First-principles data

crystal  system  method  remark  result
interstitial H near the interface of Si3N4 on the polar faces of Al0.25Ga0.75N  2.0 Å into the amorphous Si3N4 from interface 2, the N face, (000-1), of Al0.25Ga0.75N against Si3N4, bonded to 1 N at charge +1, bonded to 1 N at charge -1  HSE06  one site in one model; the defect moves or rebonds away from this site; the H stays a proton, with its electrons on the stack's own atoms  M_tot (spin) for charge state 0 1 Bohr magnetons; H–N bond length, the shortest bond of the H atom, in charge state 0 1.027 Å; IAO atomic charge of H for the defect in charge state 0 0.31 e; largest atomic Hirshfeld spin population, on Si, charge state 0 0.43 Bohr magnetons
F substituting for the O of an O dangling bond backed by a single Al, near the a-Al2O3/monolayer WSe2 interface  in the amorphous Al2O3, 1.0 Å away from interface 2  HSE06+D3(BJ)  one site in one model  M_tot (spin) for charge state 0 0.00 Bohr magnetons; F–Al bond length, the shortest bond of the F atom, in charge state 0 1.696 Å; IAO atomic charge of F for the defect in charge state 0 -0.59 e